{"compound": "4H-carborundum", "space_group": "#186", "system": "hydrogen-nitrogen pair (Hᵢ–Nᵢ), 4H polytype, charge +1, spin 1/2, about Cs symmetry", "method": "DD-PBE0 on HSE06 geometries", "integrated spin density summed over all C sites [electrons]": 0.39, "integrated spin density summed over all H sites [electrons]": 0.01, "integrated spin density summed over all N sites [electrons]": 0.44, "integrated spin density summed over all Si sites [electrons]": 0.16}